Calculated properties

* Au3Ca2Si (space group No. 25), in the Sr2Au3Si lattice: LAK average DOS within approximately ±0.2 eV of the Fermi level 0.437 states/eV per atom
* BiNbZr (space group No. 139): HSE (remark: doubtful: the k-mesh, or the interpolation on it, may be too coarse) average DOS within approximately ±0.2 eV of the Fermi level 0.376 states/eV per atom
* Au5Ta (space group No. 189): N12 average DOS within approximately ±0.2 eV of the Fermi level 0.397 states/eV per atom
* Zr2Hf2CN (space group No. 65): PBEsol+SOC average DOS within approximately ±0.2 eV of the Fermi level 0.566 states/eV per atom